First-principles data

Formula & Space group & Method & Calculated band gap [eV] \\
\hline
cadmium nickel oxide CdNi2O4 & I41/amd & MS2 & 0.00 \\